DFT results

* MnBaO2Se (space group Cmcm): r2SCAN electrons per atom (filled shells, Ba 5p) 5.9, band centre from the valence band top (filled shells, Ba 5p) -11.81 eV, electrons per atom (filled shells, Mn 3d) 5.0, band centre from the valence band top (filled shells, Mn 3d) -3.40 eV, electrons per atom (filled shells, O 2p) 5.0, band centre from the valence band top (filled shells, O 2p) -3.47 eV
* Sc4Ag2GaAl (space group R-3m): r2SCAN electrons per atom (filled shells, Ga 4p) 3.0, band centre from the Fermi level (filled shells, Ga 4p) -2.05 eV, electrons per atom (filled shells, Al 3p) 2.9, band centre from the Fermi level (filled shells, Al 3p) -2.14 eV
* GaYBa2O5 (space group P2_1/c): r2SCAN electrons per atom (filled shells, Ga 4p) 0.9, band centre from the valence band top (filled shells, Ga 4p) -2.58 eV, electrons per atom (filled shells, O 2p) 5.1, band centre from the valence band top (filled shells, O 2p) -1.25 eV
* Er2PrRb3S6 (space group C2/m): r2SCAN+rVV10 electrons per atom (filled shells, Rb 4p) 6.0, band centre from the valence band top (filled shells, Rb 4p) -10.11 eV, electrons per atom (filled shells, Pr 5d) 1.8, electrons per atom (filled shells, Er 5d) 1.8, electrons per atom (filled shells, S 3p) 4.9, band centre from the valence band top (filled shells, S 3p) -1.37 eV
* MnCrMoV (space group F-43m): r2SCAN electrons per atom (filled shells, V 3d) 3.8, band centre from the Fermi level (filled shells, V 3d) -2.14 eV, electrons per atom (filled shells, Mo 4d) 5.3, band centre from the Fermi level (filled shells, Mo 4d) -3.04 eV, electrons per atom (filled shells, Cr 3d) 5.2, band centre from the Fermi level (filled shells, Cr 3d) -2.21 eV
* Al6NiY2Si4 (space group R-3m): r2SCAN electrons per atom (filled shells, Y 4d) 2.1, band centre from the Fermi level (filled shells, Y 4d) -2.96 eV, electrons per atom (filled shells, Ni 3d) 8.9, band centre from the Fermi level (filled shells, Ni 3d) -2.49 eV, electrons per atom (filled shells, Al 3p) 2.0, band centre from the Fermi level (filled shells, Al 3p) -4.37 eV
* La2Cu7Zn3 (space group P2/m): r2SCAN electrons per atom (filled shells, Zn 3d) 10, band centre from the Fermi level (filled shells, Zn 3d) -7.38 eV
* IrCoSrGe2 (space group I-4m2): r2SCAN electrons per atom (filled shells, Co 3d) 8.0, band centre from the Fermi level (filled shells, Co 3d) -1.69 eV, electrons per atom (filled shells, Ir 5d) 8.2, band centre from the Fermi level (filled shells, Ir 5d) -3.31 eV, electrons per atom (filled shells, Ge 4s) 1.5, band centre from the Fermi level (filled shells, Ge 4s) -9.22 eV
* hexagonal GaNiMn (space group P6_3/mmc): r2SCAN electrons per atom (filled shells, Ga 4p) 2.7, band centre from the Fermi level (filled shells, Ga 4p) -3.58 eV
* Mn3Co3Cu2O16 (space group Cm): r2SCAN+U electrons per atom (filled shells, Cu 3d) 9.0, band centre from the valence band top (filled shells, Cu 3d) -4.37 eV, electrons per atom (filled shells, Co 3d) 6.9, band centre from the valence band top (filled shells, Co 3d) -3.34 eV, electrons per atom (filled shells, Mn 3d) 4.8, band centre from the valence band top (filled shells, Mn 3d) -3.84 eV
* MnNiS3 (space group R-3): r2SCAN electrons per atom (filled shells, Ni 3d) 8.5, band centre from the Fermi level (filled shells, Ni 3d) -2.78 eV, electrons per atom (filled shells, Mn 3d) 5.3, band centre from the Fermi level (filled shells, Mn 3d) -3.57 eV, electrons per atom (filled shells, S 3p) 4.7, band centre from the Fermi level (filled shells, S 3p) -3.76 eV
* RaLuSi4N7 (space group P63mc): r2SCAN electrons per atom (filled shells, N 2p) 4.5, band centre from the valence band top (filled shells, N 2p) -3.18 eV